Calculated properties

A Ba-on-Al substitution in cubic AlSb was studied in r²SCAN+rVV10 with HSE06 band edges (remark: this method missed its lab check on levels), where its ZPL energy for electron capture by the 0 charge state equals 0.90 eV.
Within rev-vdW-DF2//r²SCAN+rVV10, the reaction F(g) → F(surface) on initially clean Au(100) after adsorption of 8.9 F atoms per nm² (1.34 nm² supercell) (remark: r2SCAN+rVV10 missed its lab check; a rebuilt layer, which a real surface needn't reach) is found to have an average reaction energy from zero to this coverage of -2.94 eV.
Within hybrid DFT (HSE06), a Ga vacancy near the interface of Al2O3 on In0.5Ga0.5As(001) with As surface termination (2.4 Å from interface 2 on the In0.5Ga0.5As side, lower As-terminated In0.5Ga0.5As (001) abutting Al2O3, 4×As coordination) (remark: one site in one model; the defect moves or rebonds away from this site) is found to have a net spin magnetic moment in charge state 0 of 1 μB, a shortest As···As separation across the vacancy, charge state 0 of 2.41 Å and a largest Hirshfeld-projected spin on any one atom, an As atom, charge state 0 of 0.37 μB.
gaseous AlMe(O2CH) (name: (formato)(methyl)aluminium) was studied in G0W0@ωB97X-D3(BJ)//ωB97X-D3(BJ) (remark: not checked against measurements), where its electron binding energy of occupied level 7, numbered downward from the highest with degenerate levels taken together equals 16.3 eV, its electron binding energy of occupied level 8, numbered downward from the highest with degenerate levels taken together equals 17.2 eV, its electron binding energy of occupied level 9, numbered downward from the highest with degenerate levels taken together equals 18.0 eV, its electron binding energy of occupied level 10, numbered downward from the highest with degenerate levels taken together equals 21.3 eV, its electron binding energy of occupied level 11, numbered downward from the highest with degenerate levels taken together equals 21.4 eV and its electron binding energy of occupied level 12, numbered downward from the highest with degenerate levels taken together equals 22.0 eV.
the gas-phase protolysis SiCl4 + HBr → SiBrCl3 + HCl was studied in ωB97M-V//ωB97X-D3(BJ), where its Eckart tunnelling correction κ for the highest-energy TS at 100 °C equals 1.1, its Eckart tunnelling correction κ for the highest-energy TS at 200 °C equals 1.1, its Eckart tunnelling correction κ for the highest-energy TS at 300 °C equals 1 and its Eckart tunnelling correction κ for the highest-energy TS at 400 °C equals 1.
Within DFT (r2SCAN), a-In-Ti-O (In:Ti = 5:1) containing an H_i defect (q = -1, O–H group with O–In = 2.21, 2.21, 2.25 Å and H···O = 1.56 Å to the next O) (remark: a learned potential made the glass; this method's wavenumbers just missed their lab check) is found to have an O-H stretching mode frequency (harmonic) of 2570 cm⁻¹, an O-H bond length of 1.027 Å and a H Bader charge of 0.62 e.
the aqueous cleavage of the Ta-O bond of TaO(OH)2-OTaO(OH)2 (a cluster model of Ta2O5) by F⁻ (3 further explicit waters, etchant at 1 mol/L, a path on which the metal first binds the new group) was studied in B3LYP-D4/C-PCM (remark: this method missed its lab check; the metal has fewer neighbors than in many solids, so may react far more easily than its film; the metal may hold too few waters; ωB97M-V's barriers on metals are below measured ones; forms with a further bridge, which can be much lower, were left out), where its increase in Gibbs energy at 25 °C across the pair of points setting the barrier in ωB97M-V equals 60.1 kJ/mol.
BH3 adsorbed on Mo(321) precovered with 10.8 F per nm² (1.11 nm² cell) was studied in r²SCAN+rVV10//rev-vdW-DF2 (remark: the same calculation in rev-vdW-DF2 missed its lab check on clean surfaces; the layer rearranges into a higher form than its reference, and a lower one may exist), where its adsorbate binding energy (negative = attractive) equals -1.75 eV and its shift in adsorption energy vs. the clean surface (positive if weaker) equals 1.37 eV.
A Ti-on-C substitution in 3C-SiC (space group F-43m, #216) (q = +1, S = 1/2, Ti displaced into an interstitial-vacancy-like configuration, without electron-phonon scattering) was studied in r²SCAN + T-matrix and Boltzmann transport (remark: this method missed its lab check on dopants that give free carriers; the defect's scattering is probably a little low; leaves out scattering by the defect's spin or reorientation; may not be converged in the phonon mesh), where its lattice thermal conductivity at 300 K for a defect concentration of 1 × 10¹⁷ cm⁻³ equals 502 W/(m·K), its κ_ph (T = 300 K, n_def = 1 × 10¹⁸ cm⁻³) equals 479 W/(m·K), its lattice thermal conductivity κ_l (300 K, 1e19 defects/cm³) equals 364 W/(m·K) and its lattice thermal conductivity κ_L (300 K, 1e20 defects/cm³) equals 191 W/(m·K).
An O atom (neighbours Ga at 1.98 Å (which has 5 O), In at 2.14 Å (5 O), In at 2.18 Å (6 O), In at 2.27 Å (6 O)) in amorphous InGaO_x (In/Ga = 2/1) (quenched, defect-free, sample ID 8) was studied in r²SCAN ΔSCF (remark: not checked against measurements; a learned potential made the glass), where its O 1s core-level binding energy shift relative to the O average in the defect-free film equals -0.18 eV.
gaseous SnCl3(NiPr2) (name: trichloro(diisopropylamido)tin) was studied in binary-encounter-Bethe (BEB) theory on G0W0 levels//ωB97X-D3(BJ) (remark: not checked against measurements), where its ⟨σ_ion v⟩ for Maxwellian electrons at kT_e = 2 eV equals 6.2e-16 m³/s, its ⟨σ_ion v⟩ for Maxwellian electrons at kT_e = 3 eV equals 5.7e-15 m³/s, its ⟨σ_ion v⟩ for Maxwellian electrons at kT_e = 5 eV equals 4.1e-14 m³/s and its ⟨σ_ion v⟩ for Maxwellian electrons at kT_e = 10 eV equals 2.3e-13 m³/s.
Within HSE06 on r²SCAN geometries, an O atom (bonded to 2 In and 2 Zn at 1.95 to 2.18 Å) in amorphous In-Zn oxide (In:Zn = 1:1) (defect-free, quenched sample 6) (remark: such values missed their lab check; a learned potential made the glass) is found to have a C_Q(¹⁷O) of 2.42 MHz.
Within rev-vdW-DF2, the band of the Si-N stretch of N bonded to two C and Si (mixed with the symmetric N-C stretch of CH3 bonded to N; motion of the slab's own bonds; one mode per cell) at the reacting site after the step SiMe3(NMe2) → SiMe3* + NMe2* on bare α-quartz SiO2(0001), closed by siloxane bridges (1.4 nm² surface cell) (remark: the product may have lower forms) is found to have an average length of the stretching bonds of 1.728 Å.
The complex formed by an Y-on-Hf substitution and a Si-on-Hf substitution in o-HfO2 (space group Pca2_1, #29) (charge 0, spin 1/2, about C1 symmetry, nucleus: O with 3 Hf at 2.08 to 2.22 Å and 1 O at 2.19 Å, 2.19 Å from the atom with the most spin) was studied in hybrid DFT (HSE06) (remark: a lower, rearranged state exists; the electron may be partly the host's own), where its a_iso(¹⁷O) equals -65.8 MHz, its A_dip(¹⁷O) (A∥ = A_iso + 2A_dip) equals -57.2 MHz, its ¹⁷O NQCC equals -4.24 MHz, its nuclear quadrupole coupling asymmetry η equals 0.15, its net unpaired spin inside the atomic Voronoi polyhedron equals 0.345 electrons and its s-orbital spin population in the atom's PAW sphere equals 0.010 electrons.
The complex formed by an O-on-As substitution and a Be-on-Ga substitution in cubic GaAs (net charge -1, electron spin 1/2, roughly Cs local symmetry) was studied in PBEsol on HSE06 geometries (remark: this charge is never the stable one), where its net unpaired spin on all arsenic atoms combined equals 0.35 electrons, its net unpaired spin on all beryllium atoms combined equals 0.01 electrons, its net unpaired spin on all gallium atoms combined equals 0.56 electrons and its net unpaired spin on all oxygen atoms combined equals 0.08 electrons.
the reaction Ir(EtCp)(cod)* → Ir(EtCp)* + cod* on Ir(111) precovered with 0.6 (EtCp) per nm² (1.61 nm² cell, cod: 1,5-cyclooctadiene) was studied in r²SCAN+rVV10//rev-vdW-DF2 (remark: the same calculation in rev-vdW-DF2 missed its lab check on clean surfaces' barriers; a lower path, on which other bonds change too, may exist; DFT didn't follow the whole path), where its transition-state energy relative to the adsorbed reactant equals 2.01 eV and its transition-state level on the energy profile, with the gas-phase reactant as zero equals 0.44 eV.
Within hybrid DFT (HSE06), P on O's site in HfZrO4 (space group Cmmm) (on the 4g site with 1 Hf + 2 Zr neighbours at a mean 2.10 Å, with the pure elements as reservoirs) (remark: not checked against measurements) is found to have an E_form (E_F at midgap) of 5.34 eV, a thermodynamically stable charge state at E_F = E_VBM + E_g/2 of 5 e, a defect formation energy of the +5 charge state for E_F at the valence band edge of -8.06 eV, a defect formation energy of the +3 charge state for E_F at the valence band edge of -1.84 eV and a defect formation energy of the -1 charge state for E_F at the valence band edge of 11.15 eV.
Within r²SCAN+rVV10//rev-vdW-DF2, the reaction Ti(N(CH3)2)2(Cp)* → Ti(N(CH3)2)(Cp)* + N(CH3)2* on Si/Ti-terminated C54-TiSi2(131) (axes a < b < c) (remark: this method puts whole depositions too far uphill) is found to have a reaction energy relative to isolated adsorbed species, without coadsorbate interactions of -0.47 eV.
One S atom captured by the Al monovacancy in Ni3Al (space group Pm-3m, #221) (vacancy creation plus S insertion beside 12 Ni, H2S dissociating to supply S and give off H2, removed Al at the pure element's chemical potential) was studied in PBEsol on rescaled r²SCAN geometries (remark: not checked against measurements; run without spin, though r2SCAN would give the crystal moments), where its heat of solution without zero-point correction equals 1.94 eV and its ZPE-corrected solution energy (ZPE from r2SCAN) equals 1.84 eV.
An isolated 1.23 nm thick (001) slab of PdSi (space group Pnma, #62) (16 atomic layers thick, Si surface and Pd subsurface layers on each side, 0.73 Å apart before relaxation) was studied in DFT (r2SCAN) (remark: not checked against measurements), where its E − E_bulk per atom at 0 K equals 0.255 eV/atom and its energy relative to bulk, normalised to the nominal surface area (T = 0 K) equals 1.69 J m⁻².
the antipolar Pbca phase of HfO2 with 6.25% Sn substitution on the cation sublattice (Hf30Sn2O64 SQS supercell, one configuration, matched to the polar phase's (111) plane at -2% biaxial strain, own lowest-energy orientation) was studied in DFT (r2SCAN) (remark: not checked against measurements), where its minimum pseudocubic lattice parameter equals 4.973 Å, its intermediate axis length of the pseudocubic unit cell equals 5.029 Å and its longest pseudocubic lattice parameter equals 5.196 Å.
An isolated 1.16 nm thick (010) slab of Cu3Al (space group Pmmn, #59) (Al/Cu-terminated on both sides, 9 atomic layers, axes chosen so that a is shorter than b) was studied in DFT (r2SCAN) (remark: not checked against measurements), where its excess energy with respect to bulk at 0 K with metallic aluminum as the reference for surplus atoms equals 0.189 eV/atom and its nominal-area surface energy γ (0 K, excess atoms at the chemical potential of bulk Al metal) equals 1.46 J m⁻².
an extra Sn atom in organosilicate glass (SiCOH) with one methyl group to three Si (charge state +1, ground-state site in each structural model, averaged over models) was studied in DFT (r2SCAN) (remark: the glass is a bond-switching model), where its net Bader charge of Sn equals 0.85 e and its total spin moment M_tot equals 1 μB.
Li diffusion via vacancies in Ni2Al3 (space group P-3m1, #164) (occupying the Al lattice site, associated with a missing Al atom) was studied in PBEsol on r²SCAN geometries (remark: not checked against measurements; an upper bound; activation energies built on it missed their lab check), where its barrier to migration parallel to the (001) plane equals 0.85 eV, its upper bound on the 3D migration barrier equals 1.22 eV and its E_saddle,max (solute hops) − E_min (solute–vacancy pair) equals 0.29 eV.